First-principles data

formula & symmetry & case & theory & remark & result & experimental value \\
\hline
Hf$_{5}$ZrRuS & P1 & - & r²SCAN & - & atomic volume 20.3 Å³ per atom & - \\
V$_{2}$O$_{5}$ & Cc & neutral H interstitial defect (H$_{\mathrm{i}}$), supercell size: 28 atoms & r²SCAN & - & largest displacement of a host atom 0.854 Å & - \\
InAl$_{2}$As$_{3}$(0 1 0) surface & Cc & film 12.3 angstroms in thickness & SOGGA & - & ionization energy 5.09 eV & - \\
beta-GaS & - & - & HSE06+D3(BJ) & - & calculated widest band gap in the vicinity of the Fermi level 2.153 eV; calculated electronic gap between occupied and empty levels 2.153 eV & band gap = 2.5 eV \\
IrCo7Si8 & R3 & Mn substituting for Co (site 3 of 3), 1 in 14 & r²SCAN+rVV10 & - & near-Fermi-level density of states (DOS, window half-width ≈ 0.4 eV) 0.471 states/eV per atom & - \\
Au$_{12}$Ag$_{3}$Cu & P4/mmm & - & PBEsol & - & near-Fermi-level density of states (DOS, window half-width ≈ 0.4 eV) 0.288 states/eV per atom & - \\
Tl$_{2}$Pd$_{3}$Se$_{4}$(1 1 0) surface & Fmmm & film 10.8 angstroms in thickness & PBEsol & - & ionization energy 5.01 eV & - \\
RbCdIrCl$_{6}$ & P312 & - & PBEsol & doubtful & hole effective mass m$_{h}$* harmonically averaged over directions 2.664 m₀ & - \\
FeCuPd$_{8}$Pt & Cm & - & MS1 & - & near-Fermi-level density of states (DOS, window half-width ≈ 0.4 eV) 0.985 states/eV per atom; spin polarization P close to the Fermi level -17.66 %; largest local spin magnetic moment μ$_{spin}$ 3.510 Bohr magnetons & - \\
RuNi$_{4}$Ag$_{3}$ & P1 & - & PBEsol+DMFT & - & largest long-lived d-shell local moment in the paramagnetic state 0.534 Bohr magnetons; maximum short-time (τ = 0) d-shell moment 1.638 Bohr magnetons; quasiparticle mass enhancement 2.173 & - \\
Zr3PTe14 & Cm & middle pair & rVV10 & doubtful: the cells may differ in a second way, such as a distortion that only some of them made, so their differences needn't come from the stated change & pairwise interaction energy ΔE$_{int}$ (positive = repulsive) -0.078 eV & - \\
NbAu$_{2}$(10$\bar{1}$0) surface & P6/mmm & film 12.0 angstroms in thickness & HSE06 & - & near-Fermi-level density of states (DOS, window half-width ≈ 0.2 eV) 0.609 states/eV per atom & - \\
Pd3NiSb8 & R-3 & (0001) surface, 3.7 Å film & r²SCAN & - & mean nearest-neighbour (NN) spacing 2.721 Å; film thickness (nucleus to nucleus) 1.795 Å; closest atom–atom distance 2.689 Å & - \\
Al$_{5}$Ge & Cmmm & neutral antisite Ge on the Al sublattice (Ge$_{\mathrm{Al}}$) (site 3 of 3), supercell size: 36 atoms & PBEsol & - & near-Fermi-level density of states (DOS, window half-width ≈ 0.4 eV) 0.409 states/eV per atom & - \\
TiCo$_{2}$P$_{2}$(11$\bar{2}$0) surface & P$\bar{3}$m1 & film 3.6 angstroms in thickness & PBEsol+SOC & doubtful & WF 4.78 eV & - \\
BaI4 & P-1 & (100) surface, 17.2 Å film & r²SCAN & - & mean nearest-neighbour (NN) spacing 3.134 Å; film thickness (nucleus to nucleus) 16.49 Å; closest atom–atom distance 2.907 Å & - \\
BaPtPdAl2 & Cmme & (110) surface, 4.5 Å film & v2-sregTM & - & WF 2.53 eV & - \\
MgPb$_{3}$S$_{4}$ & R$\bar{3}$m & neutral S vacancy (V$_{\mathrm{S}}$) (next to 6 Pb), 32-atom cell, chemical potentials of the pure elements & LDA & doubtful: it includes the strain energy of another functional's geometry & formation energy 2.43 eV & - \\
Mg$_{4}$La$_{2}$PtCu & Amm2 & - & optB86b-vdW & - & near-Fermi-level density of states (DOS, window half-width ≈ 0.2 eV) 0.577 states/eV per atom & - \\
MgZr$_{4}$Cu(1 0 1) surface & P4/mmm & film 12.1 angstroms in thickness & r²SCAN+D3(BJ)+SOC & - & WF 3.29 eV & - \\
BaAgZn$_{2}$ & R3m & - & PET-OMAD-S (machine-learned potential) & - & Voigt–Reuss–Hill shear modulus 14.62 GPa; VRH Young's modulus 39.27 GPa; elastic constant C$_{11}$ 83.61 GPa; elastic constant C$_{12}$ 40.37 GPa; elastic constant C$_{13}$ 20.00 GPa; elastic constant C$_{33}$ 59.36 GPa & - \\
Sc$_{2}$Nb$_{2}$Fe$_{2}$SiGe$_{3}$ & Cm & - & HSE06 & - & calculated electronic band gap 0.00 eV & - \\
La2Cl5At & Pm & neutral Cl vacancy (site 1 of 5), 32-atom cell & r²SCAN & - & average outward displacement of the defect's nearest neighbors -0.038 Å; largest displacement of a host atom 0.212 Å & - \\
TiAlV2C4 & C2/m & - & PBEsol & - & lowest Γ-point phonon frequency excluding acoustic modes (imaginary reported as negative) 207.2 1/cm & - \\